DFT results

InCrO2 (indium chromium oxide) in R-3m / PET-OMat-S (machine-learned potential) / atomic volume: 13.4 Å³ per atom
Ca2AlTaO6 (calcium aluminum tantalum oxide) in Fm-3m / HSE06+BSE / binding energy Eb of the lowest-energy direct exciton: 0.639 eV / refractive index n at 589 nm with electron-hole interaction: 2.133
Rb2K2BeP2 (rubidium potassium beryllium phosphide) in R-3m / SCAN / conduction-band effective mass: 0.32 m_0
YScSe2 in Cm / SCAN / density of states within about 0.4 eV of the Fermi energy: 0.431 states/eV per atom
CaCuSn intermetallic in P4/nmm / DFT-LDA / calculated band gap Eg: 0.00 eV
Cs2Hg3Ti2S8 (cesium mercury titanium sulfide) in P-1 / r2SCAN+rVV10 / calculated minimum direct band gap: 2.299 eV
Sn6SiO8 in F-43m / LAK / strong-absorption onset (α = 10 μm⁻¹): 3.206 eV / optical reflectance for 589 nm light: 18.13 % / index of refraction at 589 nm: 2.483 / Im(ñ) at 589 nm: 0.007 / index of refraction at 193 nm: 1.522 / Im(ñ) at 193 nm: 1.074
ordered Sc1.5In0.5YN3 in Pmmm / HSE / mass density: 5.590 g cm⁻³ / mean nearest-neighbour (NN) spacing: 2.313 angstrom / unit-cell edge length a: 3.298 angstrom / b: 4.691 angstrom / lattice constant c: 9.822 angstrom / avg. NN distance at the Y site (6 neighbors): 2.342 angstrom
MgCN2 in P6_3/mmc, under 4.5 GPa / DFT-LDA / atomic volume: 10.0 Å³ per atom
Zr2TaSi6 (zirconium tantalum silicide) in C222 / PET-OMat-S (machine-learned potential) / Hill shear modulus: 97.24 GPa / Young's modulus (Voigt–Reuss–Hill average): 236.0 GPa / Poisson's ratio (Voigt–Reuss–Hill average): 0.213 / isotropic aggregate VP: 6.594 km s⁻¹ / isotropic aggregate VS: 3.981 km s⁻¹ / elastic-constant Debye temperature TD: 520.1 K
MnAgF6 (manganese silver fluoride) in R-3, constrained to the ReAgF6 lattice / r²SCAN / density of states within about 0.2 eV of the Fermi energy: 0.448 states/eV per atom / spin polarisation of the electronic states near the Fermi level: -99.93 % / maximum atom-resolved spin moment: 2.586 Bohr magnetons
ordered In0.25Ga0.75P in Pmm2 / r²SCAN / atomic volume: 21.5 Å³ per atom
Ta2W intermetallic in I4/mmm / PET-OMAD-S (machine-learned potential) / single-crystal elastic constant C44: 54.81 GPa / Poisson's ratio (Voigt–Reuss–Hill average): 0.376 / isotropic aggregate VP: 3.943 km s⁻¹ / isotropic aggregate VS: 1.758 km s⁻¹ / elastic-constant Debye temperature TD: 229.8 K
Rb2AsOF5 in I4mm / GGA-PBEsol / conduction-band effective mass: 0.83 m_0
ZnSiN2 in P3m1, [11-20] axis strained uniaxially by +0.75% / GGA-PBEsol / lowest optical phonon frequency at Γ (imaginary shown as negative): 162.1 cm-1
GeC in Ama2 / rev-vdW-DF2 / density of states within about 0.4 eV of the Fermi energy: 0.236 states/eV per atom
RbTl2NbSe4 in I-42m, at 1 GPa / r2SCAN+rVV10 / atomic volume: 30.5 Å³ per atom
ordered Hf0.5Ti0.5Au in P4mm / HSE (remark: without LO-TO splitting) / highest optical phonon frequency at Γ: 260 cm-1
MgBeGe2As4 in I-4 / GGA-PBEsol / atomic volume: 22.0 Å³ per atom
HfSnO4 (hafnium tin oxide) in Pnc2 / MACE-MPA-0 (machine-learned potential) / atomic volume: 12.4 Å³ per atom
K4H2ClBr in P2/m, +1.5% biaxial strain parallel to (001) / r²SCAN / calculated band gap Eg: 4.11 eV
Ta2W2Nb intermetallic in I4mm / PET-OMAD-S (machine-learned potential) / bulk modulus B: 208 GPa
Tl2BaPtO4 (thallium barium platinum oxide) in I-4m2 / optB88-vdW / density of states within about 0.2 eV of the Fermi energy: 1.256 states/eV per atom
Ruddlesden-Popper Ba2ZrO4, -3% biaxial strain parallel to (001) / GGA-PBEsol (remark: without LO-TO splitting) / highest optical phonon frequency at Γ: 625 cm-1